Computed values

## Ir$_{3}$Ni (space group I4/mmm)
r²SCAN results
E$_{form}$: 0.01 eV per atom

## NaBa2O (space group Cmme)
r2SCAN+rVV10 results
E$_{form}$: -1.43 eV per atom

## malanite (CuPt$_{2}$S$_{4}$)
r²SCAN results
shear elastic modulus: 39 GPa
E-modulus: 106 GPa

## Ba2MnZn2As2O2 (space group I4/mmm)
r2SCAN, with independent particles results
film extinction coefficient at 193 nm: 2.06
real part of the film's complex refractive index at 193 nm: 1.33

## Al$_{7}$N$_{8}$Y (space group Cm)
r²SCAN results
r2SCAN Boltzmann-transport lattice thermal conductivity κ$_{l}$ along the best-conducting direction at 300 K: 42.92 W/m·K

## Y2FeCrO6 (space group P21/c)
r²SCAN results
⁵⁷Fe Mössbauer quadrupole splitting ΔE$_{Q}$: 0.22 mm/s

## EuGd$_{2}$Se$_{4}$ (space group I-42d)
r²SCAN results
V/N: 24.9 Å3/atom

## AgCdGaTe$_{3}$ (space group Cc), temperature: 600, bands: hse06, carriers: electrons, doping: 19
r2SCAN's bands fitted to HSE06's (with spin-orbit coupling) results
band-gap energy of the bands employed, from HSE06 with spin-orbit coupling (SOC): 0.92 eV

## CdO$_{3}$Zn$_{2}$ (space group Cc)
derived from AMSET without the carriers' screening of phonons (r2SCAN's bands fitted to HSE06's, with spin-orbit coupling), and from the phonons' Boltzmann equation (r2SCAN+rVV10) results
ZT_max (p-type, T = 600 K, κ$_{ph}$ scaled from 300 K): 0.159

## Ca$_{4}$N$_{4}$Ti (space group P-1)
r2SCAN+rVV10 results
compression modulus: 99 GPa

## cobalt pentlandite (Co$_{9}$S$_{8}$)
r²SCAN results
E$_{form}$: -0.43 eV per atom
lab value: formation enthalpy = -197 kcal/mol (298 K)

## NaO$_{6}$SbSr$_{3}$ (space group R-3c)
r2SCAN+rVV10 results
theoretical density: 5.29 g/cm^3
decomposition energy (negative if stable): -77 meV per atom
E$_{coh}$: 5.07 eV per atom

## Y3GaTe2 (space group Immm)
HSE results
computed energy gap: 0.00 eV

## Ca2CoO3 (space group Immm)
r2SCAN+rVV10 results
E$_{form}$: -2.54 eV per atom

## AlCuSeTe (space group Cc)
Boltzmann equation in r2SCAN results
r2SCAN BTE coherent share of κ$_{lat}$ at 300 K: 1.26 %
κ$_{L}$,max/κ$_{L}$,min at 300 K (r2SCAN, BTE): 1.17
lattice thermal conductivity along the least conductive direction at 300 K (BTE, r2SCAN): 6.19 W/m·K
r2SCAN BTE mode-averaged phonon linewidth normalized by frequency at 300 K: 1.55 %
κ$_{l}$,avg at T = 300 K (r²SCAN): 6.66 W/m·K

## L10 MnPd
r²SCAN results
E$_{form}$: -0.55 eV per atom